Calculations on the reaction O-InEt2* + O3 → O-InEt(OOOEt)* (oxidant's insertion; following O-H* + InEt3 → O-InEt2* + C2H6; the grafted In is bonded to one O and one OH of the surface) on α-cristobalite SiO2(101) with single silanols (one OH per surface Si) at 4.9 per nm² (surface cell area 1.63 nm²) with transition-state theory on ωB97M-V//r²SCAN+rVV10 (remark: not checked against measurements; an electron probably moves on adsorption; its electronic state is in doubt; one determinant describes ozone poorly; the surface has already gained unpaired spins) yield a log10 of the rate constant of crossing the barrier in s⁻¹ (from the adsorbed state, 100 °C) of 8.7, a log10 of the rate constant of crossing the barrier in s⁻¹ (from the adsorbed state, 200 °C) of 9.4, a log10 of the rate constant of crossing the barrier in s⁻¹ (from the adsorbed state, 300 °C) of 9.9 and a log10 of the rate constant of crossing the barrier in s⁻¹ (from the adsorbed state, 400 °C) of 10.3.